isotropic Eliashberg theory in r2SCAN run on Er3Cu2Ga3 (space group Cmcm) finished: superconducting temperature by isotropic Eliashberg theory = 0.2 K
r2SCAN meta-GGA run on Ta₃Al (space group Pm3̄n), (211)-oriented surface finished: surface energy = 2.26 J/m2
r2SCAN+U run on BaMn₂O(PO₄)₂ (space group Pnma) finished: calculated band gap = 0.58 eV
r2SCAN, harmonic run on BaGa₄O₇ (space group C2/c) finished: lowest optical phonon at Γ (negative if imaginary) by r2SCAN = 65 cm⁻¹, highest phonon at Γ without the LO shift by r2SCAN = 841 cm⁻¹, lowest phonon among the waves that double the cell (negative if imaginary) by r2SCAN = 21 cm⁻¹, most imaginary phonon (negative, or 0 if there is none) by r2SCAN = 0 cm⁻¹, top of the phonon spectrum by r2SCAN = 859 cm⁻¹, mean phonon frequency by r2SCAN = 358 cm⁻¹